Simulation summary

PtTeIBr (P21/m) | rev-vdW-DF2 | density 7.94 g/cm3 | formation energy ΔEcp relative to the most competing phases -22 meV atom⁻¹
FeCo6 (R-3) | r2SCAN | maximum atomic magnetic moment μ_max 2.88 μ_B | μ_0M_s 2.07 T | Fermi-level spin polarization magnitude 65 % | energy of the lowest non-ferromagnetic order relative to the ferromagnetic state 177 meV per magnetic atom
AgInS4Zn2 (I-4), temperature: 600, bands: hse06, carriers: electrons, doping: 19 | strained cells' levels (r²SCAN, without spin-orbit coupling) | deformation potential constant E1 for electrons 5.0 eV
ordered Mg0.5Zn0.5S (Pna21) | first-order quasi-harmonic phonons in HSE06 (with r²SCAN's k-mesh correction) | quasi-harmonic atomic volume at 300 K (HSE06) 21.53 A^3/atom | degree of cancellation of the positive part of the thermal expansion by negative-γ phonon modes at 300 K with the HSE06 hybrid functional 16 %
C4TaZr4 (I4/m) | r²SCAN+rVV10, for the best-conducting or the mean polarisation (remark: above a zero of ε1 at 1.43 eV that is too damped to count) | lowest plasmon energy for the electric field along the most conductive direction or averaged over directions 20.08 eV
Hg2S3Zn (Imm2) | r2SCAN | density 6.60 g/cm3 | formation energy ΔEcp relative to the most competing phases 33 meV atom⁻¹ | cohesive energy 2.32 eV per atom
wurtzite CdS (P63mc) | r²SCAN, without spin-orbit coupling, at 300 K | m*_DOS,e 0.16 m_e | hole DOS mass 1.97 m_e
AuGaSeTe (Cc) | strained cells' levels (r²SCAN, without spin-orbit coupling) | deformation potential constant E1 for electrons 1.4 eV
Ca2MoO4 (Pbca) | r²SCAN+U | maximum atomic magnetic moment μ_max 1.06 μ_B | μ_0M_s 0.00 T | energy of the lowest non-ferromagnetic order relative to the ferromagnetic state -43 meV per magnetic atom
BaMg3GeN4 (Cm), (40-1) surface | r2SCAN (remark: may be polar) | γ_surf 1.28 J/m2
AlBMo MAB phase | r²SCAN, for the best-conducting or the mean polarisation (remark: above a zero of ε1 at 1.49 eV that is too damped to count) | lowest plasmon energy for the electric field along the most conductive direction or averaged over directions 22.04 eV
BiNPr2 (P4/nmm) | r²SCAN+rVV10 | density 7.88 g/cm3 | formation energy ΔEcp relative to the most competing phases 7 meV atom⁻¹ | electronic density of states at the Fermi level N(EF) 0.13 per eV per atom